{"compound": "interstitial In near the interface of amorphous Al2O3 on amorphous InGaZn4O7", "system": "0.7 Å into the amorphous InGaZn4O7 from interface 2, bonded to 5 O at charge +3, bonded to 5 O at charge +1", "method": "HISS", "remark": "one site in one model; one charge is only metastable; the glass itself may hold the carrier; includes a wider rearrangement of the stack; the defect moves or rebonds away from this site; not converged with the cell's size; the same calculation in HSE06 missed its lab check", "transition level above valence band of amorphous InGaZn4O7 (+3/+2) [eV]": 3.66}
{"compound": "Ga_i point defect near the interface of a-HfO2 on a-InGaZn4O7", "system": "0.1 Å deep in the amorphous HfO2 measured from interface #2, number of O bonds 5 for charge +3 e and 5 for charge +1 e", "method": "TASK", "remark": "one site in one model; a metastable level in HSE06; the same calculation in HSE06 missed its lab check", "transition level above valence band of amorphous InGaZn4O7 (+2/+1) [eV]": 1.41}